Simulation summary

Crystal & Symmetry & System & Method & Electron affinity χ calculated with DD-RSH-CAM [eV] & Ionisation energy of the most stable surface (DD-RSH-CAM) [eV] \\
\hline
TlAsO$_{3}$ & R-3 & (0001) surface plane & DD-RSH-CAM, with the vacuum from r²SCAN+rVV10 & 1.56 & 5.63 \\